Simulation summary

crystal  space group  functional  E_form [eV/atom]
BaCa2TiO5  I4/mcm, #140  r²SCAN+U  -3.25
monoclinic GaAlO3  C2/m  r²SCAN  -2.70
CsMn2CuAs2  P4/nmm  r²SCAN+rVV10  -0.43
ZrNBr  R-3m, #166  vdW-DF3-opt2  -1.80
OsIr3Be4  Cmmm, #65  GGA-PBE  -0.41
CsAlAs2S5  C2  r²SCAN+rVV10  -0.78
FrCuNpTe3  Cmcm, #63  r²SCAN+rVV10  -1.00
LiAgCrO4  Cmcm  r²SCAN  -1.62
KCuMnF6  P-42_1m, #113  GGA-PBE  -2.25
TiTa4C5  C2/m, #12  r²SCAN+rVV10  -0.82
TlRe3Te4Cl2  P-1, #2  r²SCAN+rVV10  -0.48
α-GaGeTe  -  r²SCAN+rVV10  -0.28
ZrGeAs  P4/nmm, #129  r²SCAN  -0.81
Ba9Sr40Zn26  P2/m, #10  r²SCAN  -0.13
ZnFe2TcO6  R-3, #148  r²SCAN  -1.62
jacutingaite-type HgPd2Se3  -  r²SCAN  -0.37